{"compound": "BN", "space_group": "F-43m", "system": "interstitial O, neutral", "method": "HSE", "remark": "from a small supercell, whose images affect the defect strongly", "minimum oxygen–nitrogen separation r_min [angstrom]": 1.30, "O–N stretching force constant for the nearest N atom [eV/Å²]": 57.3, "oxygen–boron distance for the 2 closest boron neighbors [angstrom]": 1.43, "spring constant along the O–B axis for each of the 2 nearest B atoms [eV/Å²]": 19.5}
{"compound": "beta-silicon nitride", "system": "O interstitial, neutral charge state", "method": "r²SCAN", "minimum oxygen–nitrogen separation r_min [angstrom]": 1.52, "O–N stretching force constant for the nearest N atom [eV/Å²]": 18.4, "minimum oxygen–silicon separation r_min [angstrom]": 1.80, "O–Si stretching force constant for the nearest Si atom [eV/Å²]": 8.1}
{"compound": "2H-aluminum nitride", "system": "O interstitial, defect charge +1, spin magnetic moment 1 μB", "method": "r²SCAN", "O–N distance to the 2nd nearest N atom [angstrom]": 2.50, "O–N stretching force constant for the 2nd nearest N atom [eV/Å²]": 3.7}